DFT results

With LDA, we obtain for the (11-20) surface of CsICl2 [R-3m] (6.0 Å film) a surface energy of 0.13 J/m2.